DFT results

1. Sc₂TiSiO₇ (#8): MS2 (remark: doubtful: it includes the strain energy of another functional's geometry) ΔE_mix vs. C2/m Sc₂Si₂O₇ and C2/m Sc₂Ti₂O₇ 12.78 meV/atom